Computed values

| Formula | Space group | System | Method | Remark | Result |
|---|---|---|---|---|---|
| β-Ga2O3 | - | point defect Fe_Ga, octahedral Ga site, charge +1, 2 unpaired electrons, no free-carrier scattering, 1e20 defects/cm³, averaged over directions | PBEsol (partly with r2SCAN force constants) + T-matrix and Boltzmann transport | the same calculation in r2SCAN missed its lab check on dopants that give free carriers; the defect's scattering is probably a little low; leaves out scattering by the defect's spin or reorientation; the change in the bonds probably reaches beyond the atoms calculated; sensitive to a small gap between the defect's levels | LTC at 300 K with a 20 nm boundary MFP 5.49 W m⁻¹ K⁻¹; LTC at 300 K with a 100 nm boundary MFP 8.89 W m⁻¹ K⁻¹; LTC at 300 K with a 1000 nm boundary MFP 13.4 W m⁻¹ K⁻¹ |
| 3C-SiC | F-43m | Au on C's site, charge +2, 1 unpaired electron, no free-carrier scattering | r2SCAN + T-matrix and Boltzmann transport | this method missed its lab check on dopants that give free carriers; the defect's scattering is probably a little low; leaves out scattering by the defect's spin or reorientation; may not be converged in the phonon mesh; rough, as its electronic state depends on the k-points; its structure depends on the supercell's size | lattice thermal conductivity at 300 K for a defect concentration of 1 × 10¹⁷ cm⁻³ 501 W m⁻¹ K⁻¹; phononic thermal conductivity at 300 K with 1 × 10¹⁸ defects per cubic centimeter 472 W m⁻¹ K⁻¹; k_L (300 K, defect conc. 1e19 cm⁻³) 348 W m⁻¹ K⁻¹; lattice thermal conductivity at 300 K for a defect concentration of 1 × 10²⁰ cm⁻³ 133 W m⁻¹ K⁻¹ |
| wurtzite InN | - | point defect As_N, neutral, averaged over directions | r2SCAN + T-matrix and Boltzmann transport | this method missed its lab check | lattice thermal conductivity at 300 K for a defect concentration of 1 × 10¹⁷ cm⁻³ 117 W m⁻¹ K⁻¹; phononic thermal conductivity at 300 K with 1 × 10¹⁸ defects per cubic centimeter 115 W m⁻¹ K⁻¹; k_L (300 K, defect conc. 1e19 cm⁻³) 98.8 W m⁻¹ K⁻¹; lattice thermal conductivity at 300 K for a defect concentration of 1 × 10²⁰ cm⁻³ 57.0 W m⁻¹ K⁻¹; κ_L at 300 K with 1 × 10²¹ defects/cm³ 21.5 W m⁻¹ K⁻¹ |
| MgO | Fm-3m | Re on Mg's site, charge +2, 3 unpaired electrons, no free-carrier scattering, 1e20 defects/cm³ | r2SCAN + T-matrix and Boltzmann transport | this method missed its lab check on dopants that give free carriers; the defect's scattering is probably a little low; leaves out scattering by the defect's spin or reorientation | LTC at 300 K with a 20 nm boundary MFP 15.8 W m⁻¹ K⁻¹; LTC at 300 K with a 100 nm boundary MFP 23.4 W m⁻¹ K⁻¹; LTC at 300 K with a 1000 nm boundary MFP 29.5 W m⁻¹ K⁻¹ |
| wurtzite AlN | - | point defect Si_N, charge +1, 2 unpaired electrons, no free-carrier scattering, 1e20 defects/cm³ | r2SCAN + T-matrix and Boltzmann transport | this method missed its lab check on dopants that give free carriers; the defect's scattering is probably a little low; leaves out scattering by the defect's spin or reorientation | κ_L (⊥ c, 300 K) 88.8 W m⁻¹ K⁻¹; κ_ph(300 K) along c 97.9 W m⁻¹ K⁻¹ |
| diamond cubic Si | - | point defect Ir_Si, charge -1, no free-carrier scattering, 1e20 defects/cm³ | r2SCAN + T-matrix and Boltzmann transport | this method missed its lab check on dopants that give free carriers; rough, as its electronic state depends on the k-points | κ_lat at 300 K with the defects modeled as pure mass disorder 59.4 W m⁻¹ K⁻¹; lattice thermal conductivity κ_L at 300 K including only the force-constant perturbation of the defect 54.2 W m⁻¹ K⁻¹ |